At the DFT (LDA) level, rutile TiO2 with 1 Sr for Ti and 2 interstitial H in 8 formula units (lowest arrangement found, stress-free, space group Cm, the ideal rutile cell's axes a ≤ b) (remark: not checked against measurements; the rutile cell is partly reconstructed; one mode may be slightly unstable) shows a lattice constant a of 4.593 Å, a lattice constant b of 4.903 Å, a lattice constant c of 3.009 Å, a volume per formula unit of 33.73 Å³ and a largest deviation of a cell angle from 90° of 5.4 degrees.

According to harmonic transition-state theory on RPBE//rev-vdW-DF2, WO(CH₃)F₃* + H* -> WOF₃* + CH₄* on W (110) has a log10 of the forward rate constant in s⁻¹ (200 °C, per site at unit coverages) of 1.7, a log10 of the forward rate constant in s⁻¹ (300 °C, per site at unit coverages) of 3.8, a log10 of the forward rate constant in s⁻¹ (400 °C, per site at unit coverages) of 5.3 and a log10 of the backward rate constant in s⁻¹ (300 °C, per site at unit coverages) of -6.5.

According to scalar-relativistic Hartree-Fock, an isolated pair of neutral Ga and Re atoms (lowest electronic state found, relative to the separate atoms) (remark: not checked against measurements; lacks spin-orbit coupling, which matters here) has an interaction energy (1.6 Å apart) of 14.23 eV, an interaction energy (1.8 Å apart) of 6.174 eV, an interaction energy (2 Å apart) of 2.635 eV and an interaction energy (2.2 Å apart) of 1.192 eV.

At the r²SCAN + defect scattering theory level, V on Ag's site in Ag in Fm-3m shows a residual resistivity in the dilute limit of 6.91 μΩ cm per at.%.

According to ωB97X-D3(BJ), gaseous SiMe3(NC4H8)⁺ (doublet, cation of: trimethyl(pyrrolidino)silane) has a Hirshfeld charge on the Si atom of 0.46 e, a Hirshfeld charge on each methyl ligand of -0.01 e, a Hirshfeld charge on the pyrrolidino ligand of 0.56 e, a Hirshfeld spin population on the Si atom of 0.03, a Hirshfeld spin population on each methyl ligand of 0.01 and a Hirshfeld spin population on the pyrrolidino ligand of 0.93.

According to HISS, H_i point defect near the interface of a-HfO₂ on a-InGaZn₄O₇ (5.8 Å inside a-HfO₂ from interface 2, coordinated by 1 O (q = +1) or 2 Hf (q = -1), EF = EV of a-InGaZn₄O₇, H₂ molecule reference) (remark: one site in one model; its depth differs with its charge; not checked against measurements) has a formation energy (charge +1) of -4.09 eV.

At the HSE06 on r²SCAN geometries level, an O atom (bonded to 3 In and 1 Ga; 2.49 Å from the defect) at interstitial H (charge -1; as a hydroxyl; nearest metals Ga at 2.4 Å, In at 2.6 Å, In at 2.7 Å, In at 3.2 Å and In at 3.2 Å) in In-Ga-Zn oxide (amorphous, 2:2:1 metal atomic ratio) (remark: such values missed their lab check; a learned potential made the glass; metals trap two of the electrons, and in HSE06 such forms are almost never as stable as charge +1; includes a lasting rearrangement of the glass) shows a quadrupole coupling C_Q of ¹⁷O of 1.61 MHz.

According to RPBE//rev-vdW-DF2, the reaction Ru(chd)(CO)3* + O* → Ru(cyclo[CH2CHCHCHCHCH])(CO)3* + OH* on Ru(0001) (chd: 1,3-cyclohexadiene) has an activation barrier from the separately adsorbed reactants of 1.95 eV.